Calculated properties

1. CdZnTe2 (I-42d): phonons at Γ and the response to a field (r2SCAN+rVV10) static permittivity entered in the AMSET transport calculation 10.5, polar phonon effective energy ħω_eff 22 meV
2. Ti2Nb3 (I4/mmm): PBEsol enthalpy of formation 0.06 eV per atom
3. Li2MgF4 (P4_122), temperature: 300: HSE06 largest principal value of the lattice thermal conductivity tensor at 300 K (HSE06, phonon BTE) 3.99 W/m·K, κL,avg (300 K, isotopically pure, BTE, HSE06) 3.86 W/m·K, 4ph share of the total scattering rate of heat-carrying phonons at 300 K (HSE06 phonon BTE) 10.5 %, phonon mean free path at 50% cumulative lattice thermal conductivity at 300 K (BTE, HSE06) 20.2 nm, HSE06 lattice thermal conductivity in the a direction at 300 K from the phonon BTE 3.76 W/m·K, κph,b (300 K, HSE06 BTE) 3.76 W/m·K
4. BaTe4O9 (C2/c): r²SCAN enthalpy of formation -1.46 eV per atom
5. Zn2GaO2N (Cmc2_1): r2SCANh calculated VBM–CBM gap 2.19 eV
6. Bi3O2S3 (C2/m): r2SCAN+rVV10 magnetic moment per atom 0.00 μ_B/atom
7. MgPt5P (P4/mmm): r²SCAN enthalpy of formation -0.65 eV per atom
8. Cu2Ga2Se3S (C2), temperature: 300: HSE06 largest principal value of the lattice thermal conductivity tensor at 300 K (HSE06, phonon BTE) 6.49 W/m·K, κL,avg (300 K, isotopically pure, BTE, HSE06) 6.04 W/m·K, 4ph share of the total scattering rate of heat-carrying phonons at 300 K (HSE06 phonon BTE) 13.0 %, phonon mean free path at 50% cumulative lattice thermal conductivity at 300 K (BTE, HSE06) 148.8 nm, HSE06 lattice thermal conductivity in the a direction at 300 K from the phonon BTE 6.42 W/m·K, κph,b (300 K, HSE06 BTE) 5.81 W/m·K